Simulation summary

a-InGaZnO₄ (cooling rate 270 K/ps), Ga atom (neighbours O at 1.87, 1.87 and 1.91 Å; H at 1.51 Å; nearest metal In at 2.96 Å; 1.51 Å from the defect) at an O vacancy holding one H (charge -1; as H on metal; the missing O was bonded to 2 In and 1 Ga; nearest metals Zn at 1.7 Å, In at 2.0 Å, In at 2.5 Å, Zn at 3.0 Å and Ga at 3.5 Å) | HSE06 ΔSCF on r2SCAN geometries (remark: not checked against measurements; a learned potential made the glass; it may ionize in a larger cell; metals trap two of the electrons, and in HSE06 such forms are almost never as stable as charge +1; without the cell's charged background, about 0.2 eV higher per unit of positive charge) | gallium 2p core-level binding energy minus its mean value in the film without defects -0.24 eV
amorphous multicomponent oxide with In, Ga and Zn cations in a mole ratio of 3:1:2, Ga atom (neighbours O at 1.82, 1.85 and 1.88 Å; H at 1.59 Å; nearest metal Ga at 2.93 Å; 1.59 Å from the defect) at an O vacancy holding one H (charge +1; as H on metal; the missing O was bonded to 1 In, 1 Ga and 2 Zn; nearest metals Ga at 1.7 Å, In at 2.2 Å, Zn at 2.9 Å, Zn at 3.0 Å and Zn at 3.0 Å) | HSE06 ΔSCF on r2SCAN geometries (remark: not checked against measurements; a learned potential made the glass; includes a lasting rearrangement of the glass; without the cell's charged background, about 0.2 eV higher per unit of positive charge) | gallium 2p core-level binding energy minus its mean value in the film without defects 0.31 eV
amorphous multicomponent oxide with In, Ga and Zn cations in a mole ratio of 1:3:6, Ga atom (neighbours O at 1.80, 1.89 and 1.89 Å; H at 1.60 Å; nearest metal Zn at 3.04 Å; 1.6 Å from the defect) at an O vacancy holding two H (charge +2; as one H on metal and a hydroxyl; the missing O was bonded to 1 Ga and 3 Zn; nearest metals Ga at 1.7 Å, Zn at 2.0 Å, Zn at 2.1 Å, Zn at 2.4 Å and Ga at 3.3 Å) | HSE06 ΔSCF on r2SCAN geometries (remark: not checked against measurements; a learned potential made the glass; includes a lasting rearrangement of the glass; without the cell's charged background, about 0.2 eV higher per unit of positive charge) | gallium 2p core-level binding energy minus its mean value in the film without defects 0.73 eV
SiO₂ on polar-face GaN, Ga atom (bonded to 3 N at 1.87 to 1.88 Å; 2.4 Å from the defect's centre; 5.7 Å into the GaN from the interface at the Ga face (0001) of GaN) (the lower in binding energy of 2 such) at an N vacancy (charge +3; 5.9 Å into the GaN from the interface at the N face (000-1) of GaN) in a stack | r2SCAN ΔSCF on HSE06 geometries (remark: atoms' shifts narrowly missed their lab check; one small model of the interface; not converged with the cell's size) | Ga 2p BE shift vs. the same atom without the defect 1.66 eV
amorphous multicomponent oxide with In, Ga and Zn cations in a mole ratio of 1:2:1, Ga atom (neighbours O at 1.82, 1.83, 1.91 and 1.94 Å; nearest metal Zn at 3.16 Å), defect-free, quenched sample 4 | LAK ΔSCF on r2SCAN geometries (remark: not checked against measurements; a learned potential made the glass) | gallium 2p core-level binding energy minus its mean value in the film without defects 0.33 eV
amorphous multicomponent oxide with In, Ga and Zn cations in a mole ratio of 5:1:6, Ga atom (neighbours O at 1.83, 1.83, 1.85 and 1.91 Å; nearest metal Zn at 3.12 Å), defect-free, quenched sample 1 | HSE06 ΔSCF on r2SCAN geometries (remark: not checked against measurements; a learned potential made the glass) | gallium 2p core-level binding energy minus its mean value in the film without defects -0.13 eV
a-GaZnO (Ga:Zn = 1:1), Ga atom (with a share of the trapped electrons; neighbours O at 1.82, 1.92 and 1.96 Å; nearest metal Zn at 2.43 Å; 1.38 Å from the defect) at an O vacancy (charge 0; the missing O was bonded to 2 Ga and 1 Zn; nearest metals Ga at 1.4 Å, Zn at 1.8 Å, Ga at 2.1 Å, Ga at 3.3 Å and Zn at 3.3 Å) | LAK ΔSCF on r2SCAN geometries (remark: not checked against measurements; a learned potential made the glass) | gallium 2p core-level binding energy minus its mean value in the film without defects -0.42 eV
zinc-blende GaAs, defect pair of an As antisite on the Ga site and a missing Ga atom (As_Ga–v_Ga), charge -1, atom: Ga with 4 As at 2.42 to 2.48 Å, 3.9 Å from the defect | HSE06 ΔSCF on r2SCAN geometries (remark: such values missed their lab check, which had only other elements; one k-point can split like atoms by about 0.3 eV) | ΔEB(Ga 2p) relative to the perfect crystal -0.51 eV
amorphous multicomponent oxide with In, Ga and Zn cations in a mole ratio of 4:2:3, Ga atom (neighbours O at 1.80, 1.84 and 1.93 Å; H at 1.58 Å; nearest metal Zn at 2.95 Å; 1.58 Å from the defect) at an O vacancy holding one H (charge +1; as H on metal; the missing O was bonded to 1 In, 1 Ga and 2 Zn; nearest metals Ga at 1.7 Å, Zn at 2.1 Å, In at 2.5 Å, Zn at 2.8 Å and Zn at 3.5 Å) | r2SCAN ΔSCF (remark: not checked against measurements; a learned potential made the glass; without the cell's charged background, about 0.2 eV higher per unit of positive charge) | gallium 2p core-level binding energy minus its mean value in the film without defects 0.39 eV
amorphous SiO2 on amorphous InGaZnO4, Ga atom (bonded to 4 O at 1.81 to 1.88 Å; 0.7 Å into the amorphous InGaZnO4 from the interface) in a stack | PBEsol ΔSCF on HSE06 geometries (remark: atoms' shifts narrowly missed their lab check; one small model of the interface) | Ga 2p BE shift (reference: mean peak position inside the amorphous InGaZnO₄ film) 0.89 eV | ΔEB(Ga 2p, initial state) relative to the amorphous InGaZnO₄ interior mean 0.65 eV | final-state term of ΔEB(Ga 2p) relative to the mean line inside the a-InGaZnO₄ 0.24 eV
amorphous multicomponent oxide with In, Ga and Zn cations in a mole ratio of 1:3:2, Ga atom (with a share of the trapped electrons; neighbours O at 1.85, 1.91 and 1.99 Å; nearest metal Zn at 2.33 Å; 3.67 Å from the defect) at interstitial H (charge -1; as a hydroxyl; nearest metals Ga at 2.5 Å, Zn at 2.5 Å, Ga at 2.6 Å, In at 3.0 Å and Zn at 3.4 Å) | HSE06 ΔSCF on r2SCAN geometries (remark: not checked against measurements; a learned potential made the glass; metals trap two of the electrons, and in HSE06 such forms are almost never as stable as charge +1; without the cell's charged background, about 0.2 eV higher per unit of positive charge) | gallium 2p core-level binding energy minus its mean value in the film without defects -1.04 eV
non-crystalline Ga₂O₃, Ga atom (with a share of the trapped electrons; neighbours O at 1.99, 2.02, 2.13 and 2.26 Å; nearest metal Ga at 2.45 Å; 1.45 Å from the defect) at an O vacancy (charge 0; the missing O was bonded to 3 Ga; nearest metals Ga at 1.4 Å, Ga at 1.5 Å, Ga at 2.3 Å, Ga at 3.2 Å and Ga at 3.6 Å) | r2SCAN ΔSCF (remark: not checked against measurements; a learned potential made the glass) | gallium 2p core-level binding energy minus its mean value in the film without defects -0.59 eV
amorphous multicomponent oxide with In, Ga and Zn cations in a mole ratio of 1:1:2, metal atom (of those within 4 Å) whose 1s level changes most at interstitial H (charge +1) | r2SCAN ΔSCF (remark: not checked against measurements; a learned potential made the glass; without the cell's charged background, about 0.2 eV higher per unit of positive charge) | average Ga 2p chemical shift at 7 gallium sites from the mean gallium binding energy in the defect-free film 0.14 eV | lowest Ga 2p binding energy shift among 7 Ga sites with respect to the Ga average in the defect-free film -0.22 eV | highest gallium 2p binding-energy shift among the 7 sites occupied by gallium, with that element's mean in the defect-free film taken as zero 0.26 eV
amorphous multicomponent oxide with In, Ga and Zn cations in a mole ratio of 1:1:4, Ga atom (neighbours O at 1.85, 1.86 and 1.88 Å; H at 1.60 Å; nearest metal In at 2.97 Å; 1.6 Å from the defect) at an O vacancy holding one H (charge -1; as H on metal; the missing O was bonded to 1 In, 1 Ga and 1 Zn; nearest metals Ga at 2.0 Å, In at 2.1 Å, Zn at 2.4 Å, In at 3.2 Å and Zn at 3.5 Å) | r2SCAN ΔSCF (remark: not checked against measurements; a learned potential made the glass; it may ionize in a larger cell; metals trap two of the electrons, and in HSE06 such forms are almost never as stable as charge +1; without the cell's charged background, about 0.2 eV higher per unit of positive charge) | gallium 2p core-level binding energy minus its mean value in the film without defects -0.24 eV
amorphous InGa₃Zn₂O₈ with an amorphous HfO₂ overlayer, Ga atom (bonded to 5 O at 1.83 to 2.11 Å; 2.2 Å from the defect's centre; 2.5 Å into the amorphous InGa3Zn2O8 from the interface) at an O vacancy (charge +2; 2.5 Å into the amorphous InGa3Zn2O8 from the interface) in a stack | PBEsol ΔSCF on HSE06 geometries (remark: atoms' shifts narrowly missed their lab check; one small model of the interface; includes a wider rearrangement of the stack) | gallium 2p binding energy minus its average over the interior of the amorphous InGa₃Zn₂O₈ lacking the defect 0.15 eV | gallium 2p chemical shift excluding final-state screening, referred to the average photoemission line inside the amorphous InGa₃Zn₂O₈ film without the defect 0.17 eV | screening contribution to the Ga 2p binding-energy shift with respect to the average inside the a-InGa₃Zn₂O₈ without the defect -0.02 eV
wurtzite GaN in P63mc, As on N's site next to B on Ga's site, charge 0, atom: Ga with 3 N at 1.93 to 1.94 Å and 1 As at 2.28 Å, 2.3 Å from the defect | PBEsol ΔSCF on r2SCAN geometries (remark: such values missed their lab check, which had only other elements) | ΔEB(Ga 2p) relative to the perfect crystal -0.18 eV
amorphous Ga-Zn oxide (Ga:Zn = 2:1), Ga atom (neighbours O at 1.87, 1.87, 1.98 and 2.12 Å; H at 1.73 Å; nearest metal Zn at 3.02 Å; 1.63 Å from the defect) at an O vacancy holding two H (charge +2; as one H on metal and a hydroxyl; the missing O was bonded to 3 Ga; nearest metals Ga at 1.6 Å, Ga at 2.0 Å, Ga at 2.3 Å, Zn at 3.1 Å and Ga at 3.2 Å) | LAK ΔSCF on r2SCAN geometries (remark: not checked against measurements; a learned potential made the glass; without the cell's charged background, about 0.2 eV higher per unit of positive charge) | gallium 2p core-level binding energy minus its mean value in the film without defects 0.81 eV
amorphous InGa₃Zn₂O₈ with an amorphous Al₂O₃ overlayer, Ga atom (bonded to 5 O at 1.94 to 2.06 Å; 0.7 Å into the amorphous Al2O3 from the interface) in a stack | PBEsol ΔSCF on HSE06 geometries (remark: atoms' shifts narrowly missed their lab check; one small model of the interface; includes this model's interface dipole) | Ga 2p BE shift (reference: mean peak position inside the amorphous InGa₃Zn₂O₈ film) 0.38 eV | ΔEB(Ga 2p, initial state) relative to the amorphous InGa₃Zn₂O₈ interior mean 0.20 eV | final-state term of ΔEB(Ga 2p) relative to the mean line inside the a-InGa₃Zn₂O₈ 0.18 eV
amorphous multicomponent oxide with In, Ga and Zn cations in a mole ratio of 2:1:1, Ga atom (neighbours O at 1.83, 1.85, 1.87 and 1.88 Å; nearest metal In at 2.95 Å), defect-free, quenched sample 3 | r2SCAN ΔSCF (remark: not checked against measurements; a learned potential made the glass) | gallium 2p core-level binding energy minus its mean value in the film without defects 0.42 eV
a-InGaO (In:Ga = 3:1), metal atom (of those within 4 Å) whose 1s level changes most at an O vacancy (charge +2) | HSE06 ΔSCF on r2SCAN geometries (remark: not checked against measurements; a learned potential made the glass; without the cell's charged background, about 0.2 eV higher per unit of positive charge; some sites include a lasting rearrangement of the glass) | average Ga 2p chemical shift at 4 gallium sites from the mean gallium binding energy in the defect-free film 0.07 eV | lowest Ga 2p binding energy shift among 4 Ga sites with respect to the Ga average in the defect-free film -0.64 eV | highest gallium 2p binding-energy shift among the 4 sites occupied by gallium, with that element's mean in the defect-free film taken as zero 0.46 eV | average In 3d chemical shift at 12 indium sites from the mean indium binding energy in the defect-free film 0.29 eV | lowest In 3d binding energy shift among 12 In sites with respect to the In average in the defect-free film -0.16 eV | highest indium 3d binding-energy shift among the 12 sites occupied by indium, with that element's mean in the defect-free film taken as zero 0.78 eV
bixbyite In2O3 in Ia-3, Ga on In's site next to interstitial O, charge +2, on the In site with 6 O at 2.13 to 2.23 Å, atom: Ga with 5 O at 1.89 to 2.01 Å, part of the defect | r2SCAN ΔSCF (remark: such values missed their lab check, which had only other elements) | Ga 2p XPS chemical shift vs. Ga on the In site (q = 0) 1.31 eV | initial-state Ga 2p binding-energy shift with respect to the Ga_In defect with charge 0 1.34 eV | final-state component of the Ga 2p CLS (vs. Ga_In with q = 0) -0.03 eV
amorphous multicomponent oxide with In, Ga and Zn cations in a mole ratio of 2:3:1, Ga atom (neighbours O at 1.79, 1.87 and 1.87 Å; H at 1.60 Å; nearest metal In at 3.04 Å; 1.6 Å from the defect) at an O vacancy holding one H (charge +1; as H on metal; the missing O was bonded to 2 In and 1 Ga; nearest metals Ga at 1.7 Å, In at 2.1 Å, In at 3.3 Å, In at 3.5 Å and Ga at 3.6 Å) | HSE06 ΔSCF on r2SCAN geometries (remark: not checked against measurements; a learned potential made the glass; without the cell's charged background, about 0.2 eV higher per unit of positive charge) | gallium 2p core-level binding energy minus its mean value in the film without defects 0.22 eV
amorphous multicomponent oxide with In, Ga and Zn cations in a mole ratio of 2:2:1, Ga atom (with a share of the trapped electrons; neighbours O at 1.83, 1.92 and 1.93 Å; nearest metal In at 2.58 Å; 2.47 Å from the defect) at interstitial H (charge -1; as a hydroxyl; nearest metals Zn at 2.4 Å, Ga at 2.5 Å, In at 2.5 Å, In at 3.0 Å and Ga at 3.2 Å) | LAK ΔSCF on r2SCAN geometries (remark: not checked against measurements; a learned potential made the glass; it may ionize in a larger cell; metals trap two of the electrons, and in HSE06 such forms are almost never as stable as charge +1; without the cell's charged background, about 0.2 eV higher per unit of positive charge) | gallium 2p core-level binding energy minus its mean value in the film without defects -0.74 eV
amorphous In-Ga oxide (In:Ga = 1:1), Ga atom (neighbours O at 1.87, 1.90, 1.94 and 1.99 Å; H at 1.69 Å; nearest metal In at 3.10 Å; 1.69 Å from the defect) at interstitial H (charge -1; as H on metal; nearest metals Ga at 1.7 Å, In at 2.0 Å, In at 2.7 Å, Ga at 3.0 Å and In at 3.6 Å) | HSE06 ΔSCF on r2SCAN geometries (remark: not checked against measurements; a learned potential made the glass; usually not the lowest form at this charge; without the cell's charged background, about 0.2 eV higher per unit of positive charge) | gallium 2p core-level binding energy minus its mean value in the film without defects -0.60 eV
amorphous In₃GaZn₂O₈ with an amorphous HfO₂ overlayer, Ga atom (bonded to 5 O at 1.88 to 1.96 Å; 3.5 Å into the amorphous In3GaZn2O8 from the interface) in a stack | HSE06 ΔSCF (remark: atoms' shifts narrowly missed their lab check; one small model of the interface) | Ga 2p BE shift (reference: mean peak position inside the amorphous In₃GaZn₂O₈ film) 0.20 eV
amorphous multicomponent oxide with In, Ga and Zn cations in a mole ratio of 5:1:3, Ga atom (neighbours O at 1.84, 1.85, 1.85 and 1.90 Å; nearest metal Zn at 2.99 Å), defect-free, quenched sample 4 | r2SCAN ΔSCF (remark: not checked against measurements; a learned potential made the glass) | gallium 2p core-level binding energy minus its mean value in the film without defects -0.09 eV
diamond cubic Si in Fd3̄m, cubic, defect pair of substitutional Ga and an interstitial Na atom (Ga_Si–Naᵢ), charge 0, atom: Ga with 4 Si at 2.33 to 2.48 Å and 1 Na at 2.50 Å, part of the defect | PBEsol ΔSCF on r2SCAN geometries (remark: such values missed their lab check, which had only other elements; one k-point can split like atoms by about 0.3 eV) | Ga 2p XPS chemical shift vs. Ga on the Si site (q = -1) 0.53 eV
a-InGaO (In:Ga = 1:5), Ga atom (neighbours O at 1.86, 1.86, 1.96, 2.01 and 2.02 Å; nearest metal Ga at 2.81 Å; 2.97 Å from the defect) at interstitial H (charge +1; as a hydroxyl; nearest metals Ga at 2.4 Å, Ga at 2.5 Å, In at 2.7 Å, Ga at 2.8 Å and Ga at 3.0 Å) | LAK ΔSCF on r2SCAN geometries (remark: not checked against measurements; a learned potential made the glass; without the cell's charged background, about 0.2 eV higher per unit of positive charge) | gallium 2p core-level binding energy minus its mean value in the film without defects -0.13 eV
β-Ga₂O₃(2̄01) capped with amorphous Al₂O₃, Ga atom (bonded to 4 O at 1.77 to 2.08 Å; 5.0 Å from the defect's centre; 0.1 Å into the β-Ga2O3 from the interface) at an O vacancy with added H (charge +3; 4.6 Å into the β-Ga2O3 from the interface) in a stack | HSE06 ΔSCF (remark: atoms' shifts narrowly missed their lab check; one small model of the interface; the glass has partly ordered; includes a wider rearrangement of the stack; atoms move off their sites; the passivant doesn't stay bonded at the defect) | Ga 2p BE shift vs. the same atom without the defect 1.36 eV
a-GaZnO (Ga:Zn = 1:5), Ga atom (neighbours O at 1.81, 1.83 and 1.91 Å; H at 1.59 Å; nearest metal Zn at 2.87 Å; 1.59 Å from the defect) at an O vacancy holding one H (charge +1; as H on metal; the missing O was bonded to 2 Ga and 1 Zn; nearest metals Ga at 1.7 Å, Zn at 1.8 Å, Ga at 3.0 Å, Zn at 3.5 Å and Zn at 3.5 Å) | r2SCAN ΔSCF (remark: not checked against measurements; a learned potential made the glass; includes a lasting rearrangement of the glass; without the cell's charged background, about 0.2 eV higher per unit of positive charge) | gallium 2p core-level binding energy minus its mean value in the film without defects 0.15 eV
monoclinic ZrO₂, defect pair of Ga on the Zr site and a missing O atom (Ga_Zr–v_O), charge -1, on the O site with 3 Zr at 2.05 to 2.16 Å, atom: Ga with 3 O at 1.95 to 2.38 Å, part of the defect | PBEsol ΔSCF on r2SCAN geometries (remark: such values missed their lab check, which had only other elements) | Ga 2p XPS chemical shift vs. Ga on the Zr site (q = -1) -0.23 eV
a-GaZnO (Ga:Zn = 5:1), Ga atom (with a share of the trapped electrons; neighbours O at 1.88, 1.90 and 1.91 Å; nearest metal Ga at 2.44 Å; 1.65 Å from the defect) at an O vacancy (charge 0; the missing O was bonded to 3 Ga; nearest metals Ga at 1.5 Å, Ga at 1.6 Å, Ga at 2.2 Å, Ga at 3.4 Å and Ga at 3.7 Å) | HSE06 ΔSCF on r2SCAN geometries (remark: not checked against measurements; a learned potential made the glass) | gallium 2p core-level binding energy minus its mean value in the film without defects -0.29 eV